First-principles data

SnSi₃O₈ (Immm)
functional: r2SCAN meta-GGA
net magnetic moment μ: 0.00 μB/atom